Simulation summary

LaRuSi₂ (P2₁/m) was studied in PET-MAD-S 1.6 (machine-learned potential), where its ΔEf equals -0.89 eV/atom. Within TASK, W₃Mo₃Ni₂ (P4mm) is found to have an electronic density of states near the Fermi level (within about 0.4 eV) of 0.781 states/eV per atom. Within PET-MAD-S 1.6 (machine-learned potential), Cd₂GeAs₄ (Pnma) is found to have a ΔEf of -0.13 eV/atom. Within r2SCAN, a neutral Zn-site vacancy (site 1 of 2) in CdZnS₂ (Pmm2) (24-site supercell) (remark: doubtful: the moment doesn't fit the electron count, so bands are partly filled on this k-mesh) is found to have a total spin magnetic moment of the cell of 1.557 Bohr magnetons and a maximum local spin moment of 0.261 Bohr magnetons. Mg₄Ce₂PtCu (Amm2) was studied in HSE06, where its net spin moment equals 0.28 μB/atom. the (100) NpAl₄ surface (Imma) (6.6 Å thick film) was studied in PET-OMat-S (machine-learned potential) (remark: not the ground state), where its surface energy γ equals 1.12 J/m². Within r2SCAN, Pb at the Hf position in HfNb₃V₂N₆ (P3m1) (1 of 4 replaced) is found to have an electronic density of states near the Fermi level (within about 0.4 eV) of 0.324 states/eV per atom. the (101̄0) HfTiN₂ surface (P3̄m1) (3.6 Å thick film) was studied in LDA, where its E_vac − EF equals 3.09 eV. Within r2SCAN+rVV10, a neutral Al-site vacancy (site 1 of 3) in In₂GaAl₃P₆ (Pm) (24-site supercell) (remark: doubtful: the moment doesn't fit the electron count, so bands are partly filled on this k-mesh) is found to have a total spin magnetic moment of the cell of 0.778 Bohr magnetons and a maximum local spin moment of 0.400 Bohr magnetons. Ni substituting for Cu in TaPtCu4 (F-43m) (25% Ni) was studied in r2SCAN (remark: doubtful: the average over energy may be far from the value at the Fermi level itself, and can even change the other way), where its electronic density of states near the Fermi level (within about 0.4 eV) equals 0.463 states/eV per atom. Within HSE06@PBE, the (100) Ga₅NP₄ surface (Imm2) (7.4 Å thick film) is found to have an electron affinity (EA) of 3.71 eV. Within MACE-MPA-0+D3(BJ) (machine-learned potential), W₃Mo₂S₅Se₅ (Cm) is found to have a bulk elastic modulus of 66 GPa. Zn at the Li position (6-fold site) in NaLi₂CoF₆ (R3) (1 of 8 replaced) was studied in PBEsol, where its total spin magnetic moment of the cell equals 11 Bohr magnetons and its maximum local spin moment equals 2.982 Bohr magnetons. Within OFR2, HfWSi₂C₄ (P3m1) (remark: doubtful: it includes the strain energy of another functional's geometry) is found to have a ΔEf of 0.04 eV/atom. the (010) MgCd₂Se₃ surface (Imm2) (12.8 Å thick film) was studied in PBEsol+D3(BJ), where its electron affinity (EA) equals 4.47 eV. Ti₃Pd₄Sb₄ (I4̄2m) was studied in r2SCAN, where its ΔEf equals -0.67 eV/atom. A neutral Hg-site vacancy (next to 4 Te) in Cd₃Hg₃SeTe₅ (P1) (relative to the pure elements, supercell of 24 atoms) was studied in PBEsol, where its energy of formation equals 1.66 eV. Within PET-MAD-S 1.6 (machine-learned potential), TiNb2C (Pmn21) is found to have a volume per atom of 14.8 A^3/atom. Within PBEsol, CoPbO6At (P312) is found to have an isotropic shear modulus μ (Hill approximation) of 39.97 GPa, a Hill-averaged Young's modulus of 104.1 GPa, a single-crystal elastic constant C11 of 206.4 GPa, a single-crystal elastic constant C12 of 105.8 GPa, a single-crystal elastic constant C13 of 60.90 GPa and a single-crystal elastic constant C33 of 72.07 GPa. the (010) Ag₇Cu₃ surface (Amm2) (7.9 Å thick film) was studied in r2SCAN, where its mean nearest-neighbour (NN) spacing equals 2.636 Å, its film thickness measured between the outermost atomic centers equals 6.312 Å and its minimum interatomic distance equals 2.415 Å. Within PBEsol+D3(BJ), BaGa₄Al₃ (P4/mmm) is found to have an electronic density of states near the Fermi level (within about 0.4 eV) of 0.288 states/eV per atom, an isotropic shear modulus μ (Hill approximation) of 39.19 GPa, a Hill-averaged Young's modulus of 97.83 GPa, a single-crystal elastic constant C11 of 108.8 GPa, a single-crystal elastic constant C12 of 44.13 GPa and a single-crystal elastic constant C13 of 35.08 GPa. Within HSE06, W₆Ag (R3̄) (remark: doubtful: it includes the strain energy of another functional's geometry) is found to have a ΔEf of 0.33 eV/atom. Within WC, a neutral Hf-site vacancy in Hf₂NiAl₃ (R3̄m) (relative to the pure elements, supercell of 24 atoms) (remark: doubtful: it includes the strain energy of another functional's geometry) is found to have an energy of formation of 2.65 eV. Within PET-MAD-S 1.6 (machine-learned potential), BaMg2AuSi (Fmm2) is found to have a volume per atom of 24.4 A^3/atom. Zr4GaPN2 (P-6m2) was studied in HSE06, where its electronic density of states near the Fermi level (within about 0.2 eV) equals 0.249 states/eV per atom. Within HSE06+D3, a sheet of BiInSb2Se6 (Cm) (2 layers) is found to have a mean nearest-neighbour (NN) spacing of 2.747 Å, a thickness excluding van der Waals radii of 16.47 Å and an avg. interlayer spacing of 9.707 Å. Mn at the Mg position (next to 12 Mg) in Mg₇Au (Fm3̄m) (1 of 56 replaced) was studied in BEEF-vdW (remark: doubtful), where its electronic density of states near the Fermi level (within about 0.4 eV) equals 0.483 states/eV per atom and its total spin magnetic moment of the cell equals 1.719 Bohr magnetons. Within vdW-DF3-opt2, the (101̄0) Sc₂Pt₃Sn surface (P3̄m1) (11.9 Å thick film) is found to have an E_vac − EF of 4.26 eV. Neutral H at an interstitial site in SrPbTeO₆ (P312) (relative to the pure elements, supercell of 27 atoms) was studied in GAM, where its energy of formation equals -0.35 eV. Within PBEsol, a neutral Sr-site vacancy in Sr₂Pt₄Ga₃Bi (C222) (relative to the pure elements, supercell of 30 atoms) is found to have an energy of formation of 3.69 eV. Within PBEsol, CdSiPAs (I2₁2₁2₁) is found to have a ΔEf of -0.14 eV/atom. A neutral Al-site vacancy (next to 10 Al and 2 Cu) in CuAl₇ (P1) (32-site supercell) was studied in TM, where its electronic density of states near the Fermi level (within about 0.4 eV) equals 0.361 states/eV per atom.